EAM (force field) predicts that the (111) surface of L12 AuAg3 (space group Pm-3m) (7.0 Å film) has a surface energy σ of 0.94 J/m^2.